DFT results

Task: estimate the v2-sregTM result for the (110) facet of TaVRuAl (F-43m) (film thickness 4.4 Å).
Answer: density of states within about 0.2 eV of the Fermi energy 1.031 states/eV per atom, near-E_F spin polarization 21.26 % and maximum local spin moment 1.961 Bohr magnetons

Task: estimate the HSE06+D3 result for a sheet of Sc2CF2 (R-3m) (2 layers).
Answer: theoretical minimum direct band gap 2.406 eV